{"compound": "monoclinic ordered IrGe0.5Si0.5(100) surface", "space_group": "P2_1/c, No. 14", "method": "r2SCAN", "surface formation energy [J m-2]": 1.4}
{"compound": "Pt2Ge", "space_group": "P-3", "system": "(02-21) surface", "method": "r2SCAN", "surface formation energy [J m-2]": 1.3}
{"compound": "monoclinic Pa4CuTl11F32(111) surface", "space_group": "Cm, No. 8", "method": "r2SCAN", "remark": "may be polar", "surface formation energy [J m-2]": 0.2}
{"compound": "monoclinic Al3W(40-1) surface", "space_group": "C2/m, No. 12", "method": "r2SCAN", "surface formation energy [J m-2]": 2.0}